DFT results

compound  space group  case  functional  remark  result
protolytic elimination of CH4 from Al(CH3)2(NH2) + NH3 to form Al(CH3)(NH2)2 in the gas phase  -  -  transition-state theory with Eckart tunneling on ωB97M-V//ωB97X-D3(BJ)  this method missed its lab check on rates  log10 per-collision reaction probability (HPL, 100 °C) -9.0; log10 per-collision reaction probability (HPL, 200 °C) -8.0; log10 per-collision reaction probability (HPL, 300 °C) -7.2; log10 per-collision reaction probability (HPL, 400 °C) -6.7
AlRu  Pm-3m, no. 221  cadmium substituting for ruthenium, rich limits set by the pure elements or spontaneous vacancies, ignoring other compounds  RPBE on r2SCAN geometries  not checked against measurements  dissolution energy of Cd from bulk Cd (Ru-rich) 1.15 eV; dissolution energy of Cd from bulk Cd (Al-rich) -0.12 eV
bare 4H-SiC(11-20)  -  C atom (in C5H7O2; bonded to 3 H and C; one of 2 alike) of reacted acetylacetone (enol) (split into C5H7O2 (on C and Si) and H (on C)), coverage 0.93 per nm²  PBEsol ΔSCF on r2SCAN+rVV10 geometries  not checked against measurements; other products may be lower  C 1s binding energy shift referenced to gas-phase 2,4-pentanedione (C bonded to 3 H and C), mean over 2 such atoms -1.09 eV
ZrHfO4  Pc, no. 7  cobalt substituting for hafnium, polar orthorhombic phase, Hf and Zr in alternate (001) planes, charge -1, spin 2, about C1 symmetry, nucleus: O with 2 Zr at 2.00 to 2.13 Å and 1 Co at 2.01 Å, 2.01 Å from the atom with the most spin  hybrid DFT (HSE06)  -  oxygen-17 hyperfine interaction tensor eigenvalue closest to zero -9.03 MHz; principal component of A(¹⁷O) with the second-largest magnitude -10.4 MHz; ¹⁷O A-tensor eigenvalue of largest magnitude -24.6 MHz; core spin-polarisation contribution to A_iso(¹⁷O) 3.99 MHz
atomic H adsorbed on Ru/Si-terminated CsCl-type RuSi(110) precovered with 14.4 Si per nm²  -  0.97 nm² cell  optB88-vdW//rev-vdW-DF2  the same calculation in rev-vdW-DF2 missed its lab check on clean surfaces; the surface itself rearranges  H2(g)-referenced formation energy -0.32 eV; ΔΔE_ads vs. clean surface (positive = weaker binding) -0.13 eV
substrate-free TiO2 film (tetragonal rutile, P42/mnm) with (110) orientation and 6 layers of cations  -  2×1 cell, bare, doped with 2 Gd for Ti and 1 O vacancy per 38 Å² cell, dopants in the second cation layer  one-shot HSE06 on r2SCAN+rVV10 orbitals and geometries  the same calculation in r2SCAN+rVV10 missed its lab check  dopant segregation energy ΔE_seg from the slab centre (negative when favoured) -0.282 eV per Gd
the gas-phase ligand exchange SiCl(CH3)3 + SiCl(CH3)3 → SiCl2(CH3)2 + Si(CH3)4  -  -  r2SCAN-D4//ωB97X-D3(BJ)  not checked against measurements; one step's saddle wasn't found in DFT  enthalpy change at 298 K from the separated reactants to the singlet activated complex of step 1 of 2 219.4 kJ/mol
reactant-side complex (gas-phase ligand exchange, WH3(O)F + AlH3 → WH4(O) + AlH2F)  -  singlet  ωB97X-V  -  d(W–Al) of the additional bond between the reactants 2.83 angstrom; order of the additional tungsten-aluminum bond between the two reacting species from Mayer analysis 0.22; d(O–Al) of the additional bond between the reactants 1.89 angstrom; order of the additional oxygen-aluminum bond between the two reacting species from Mayer analysis 0.62; net charge of the first reactant fragment from Hirshfeld population analysis 0.01 e